Relaxed structures from a DFT study of the aqueous equilibrium [TeO(OH)2(H2O)2] + C3H4O4 ⇌ [Te(C3H3O4)(OH)3(H2O)] + H2O; ligand, in any protonation state: malonate

They can include metastable forms and fragments. Learned potentials proposed many of the starting structures.

A dissolved species (3 C, 6 H, 7 O and 1 Te atoms, singlet), relaxed in B3LYP-D4 in a continuum of water:
17
pbc="F F F"
Te 1.758 1.643 1.32
O -0.1 0.086 -1.238
C -0.022 -0.659 -0.227
O 0.583 -0.34 0.846
C -0.674 -2.032 -0.235
C -1.418 -2.476 -1.484
O -1.967 -3.565 -1.536
O -1.453 -1.648 -2.514
H 0.102 -2.785 -0.022
H -1.376 -2.087 0.613
O 2.368 3.47 1.749
O 0.145 1.99 2.378
O 1.105 2.295 -0.39
H -0.949 -0.811 -2.262
H 1.714 4.155 1.519
H -0.447 1.215 2.343
H 0.632 1.548 -0.86

A dissolved species (3 C, 8 H, 8 O and 1 Te atoms, singlet), relaxed in B3LYP-D4 in a continuum of water:
20
pbc="F F F"
Te 1.231 -0.148 1.488
O 0.337 0.902 -0.422
C -0.212 0.286 -1.405
O 0.162 -0.824 -1.833
C -1.426 0.968 -2.009
C -2.611 0.893 -1.073
O -2.594 0.426 0.054
O -3.712 1.399 -1.62
H -1.706 0.512 -2.969
H -1.213 2.035 -2.189
O 1.732 -1.297 3.027
O 3.907 -0.021 1.116
O -0.657 -0.579 1.861
O 1.529 -1.663 0.296
H 1.106 -1.461 -0.591
H 1.264 -2.152 3.02
H -1.266 -0.183 1.193
H 4.287 -0.91 1.2
H 4.3 0.483 1.848
H -4.457 1.334 -0.99

A dissolved species (3 C, 6 H, 7 O and 1 Te atoms, singlet), relaxed in B3LYP-D4 in a continuum of water:
17
pbc="F F F"
Te 0.621 -1.092 0.118
O 0.038 -0.279 -1.676
C -0.955 0.552 -1.982
O -1.219 0.749 -3.156
C -1.687 1.271 -0.872
C -2.217 0.413 0.273
O -1.443 -0.518 0.742
O -3.336 0.635 0.737
H -2.509 1.847 -1.309
H -0.969 1.981 -0.423
O 1.917 -1.987 2.139
O 2.443 -1.137 -0.693
O 0.978 0.627 0.98
H 2.462 -1.287 2.539
H 1.294 -2.248 2.84
H 2.647 -0.342 -1.218
H 1.935 0.815 0.962

A dissolved species (3 C, 6 H, 7 O and 1 Te atoms, singlet), relaxed in B3LYP-D4 in a continuum of water:
17
pbc="F F F"
Te -0.876 1.474 1.735
O -0.082 -0.275 0.331
C -0.41 -0.518 -0.893
O -1.203 0.177 -1.548
C 0.193 -1.762 -1.528
C 1.487 -2.322 -0.961
O 2.175 -3.1 -1.601
O 1.83 -1.969 0.268
H -0.562 -2.562 -1.415
H 0.315 -1.606 -2.608
O 0.866 2.25 1.285
O -1.844 2.072 0.172
O -1.366 3.231 2.499
H -1.694 1.41 -0.574
H 1.171 -1.289 0.597
H 1.394 1.612 0.768
H -1.394 3.179 3.472

A dissolved species with 12 outer waters (3 C, 30 H, 19 O and 1 Te atoms, singlet), relaxed in B3LYP-D4 in a continuum of water:
53
pbc="F F F"
Te 1.859 1.966 0.775
O -1.519 0.689 0.626
C -0.73 -0.294 0.698
O 0.457 -0.204 1.128
C -1.23 -1.666 0.28
C -2.329 -1.682 -0.761
O -2.55 -2.68 -1.445
O -3.068 -0.607 -0.893
H -0.4 -2.296 -0.06
H -1.647 -2.148 1.184
O 2.689 3.703 0.547
O 2.278 2.009 2.72
O 0.103 2.771 1.041
H -2.67 0.114 -0.3
H 2.247 4.44 1.075
H 1.85 1.236 3.195
H -0.6 2.072 0.908
O 0.857 0.059 3.922
H 0.6 -0.281 3.043
H 0.131 0.684 4.162
O -1.361 -0.371 -4.604
H -1.798 0.462 -4.834
H -2.098 -1.013 -4.453
O 1.034 -4.281 -3.102
H 1.659 -5.021 -3.139
H 0.333 -4.567 -2.464
O -0.97 -4.944 -1.356
H -0.633 -5.044 -0.452
H -1.534 -4.137 -1.328
O 2.083 -1.915 -2.137
H 2.24 -2.026 -1.171
H 1.747 -2.787 -2.454
O -3.31 -2.252 -4.089
H -3.17 -2.425 -3.131
H -4.209 -1.894 -4.149
O 1.189 2.204 -1.672
H 0.523 2.904 -1.761
H 0.721 1.349 -1.926
O 1.585 5.67 1.964
H 1.275 5.18 2.765
H 0.777 5.988 1.532
O 0.962 3.986 4.044
H 1.528 3.295 3.612
H 1.415 4.217 4.869
O -1 2.035 4.501
H -1.65 2.088 3.784
H -0.399 2.801 4.354
O 0.038 -0.107 -2.229
H 0.757 -0.788 -2.235
H -0.437 -0.199 -3.087
O 2.446 -2.008 0.619
H 1.69 -1.423 0.862
H 2.239 -2.866 1.017

A dissolved species with 12 outer waters (3 C, 32 H, 20 O and 1 Te atoms, singlet), relaxed in B3LYP-D4 in a continuum of water:
56
pbc="F F F"
Te 0.237 1.471 1.227
O -0.324 2.773 -0.739
C -0.644 2.259 -1.858
O -0.107 1.229 -2.338
C -1.826 2.876 -2.596
C -3.071 2.118 -2.169
O -3.381 1.994 -0.984
O -3.752 1.608 -3.162
H -1.69 2.803 -3.68
H -1.949 3.926 -2.295
O 0.402 0.117 2.639
O 2.807 1.706 1.177
O -1.714 1.06 1.167
O 0.677 0.123 -0.107
H 0.495 0.48 -1.031
H -0.002 -0.771 2.409
H -2.191 1.597 0.494
H 3.281 1.112 0.537
H 3.272 1.566 2.044
H -4.555 1.038 -2.87
O -2.275 -1.469 0.19
H -2.051 -0.57 0.526
H -1.957 -1.462 -0.749
O 2.361 -1.965 -0.409
H 2.366 -2.504 0.416
H 1.724 -1.237 -0.213
O -0.549 -2.348 2.082
H -1.096 -2.693 2.804
H -1.177 -2.18 1.329
O -1.409 -1.351 -2.413
H -1.046 -0.448 -2.498
H -0.618 -1.942 -2.441
O 2.606 -1.069 3.819
H 2.623 -1.878 3.265
H 1.838 -0.573 3.458
O 4.179 0.082 -0.53
H 3.662 -0.76 -0.496
H 5.048 -0.135 -0.16
O 4.135 1.144 3.481
H 3.724 0.254 3.627
H 5.067 0.969 3.28
O 0.806 -3.023 -2.423
H 0.548 -3.927 -2.188
H 1.395 -2.724 -1.685
O -5.748 0.082 -2.549
H -5.499 -0.233 -1.641
H -5.719 -0.703 -3.119
O 2.068 -3.209 2.033
H 2.176 -4.162 2.171
H 1.096 -3.042 2.049
O -4.818 -0.252 -0.04
H -4.391 0.606 -0.247
H -4.05 -0.861 0.039
O 2.699 4.325 0.258
H 3.521 4.769 0.511
H 2.796 3.406 0.599
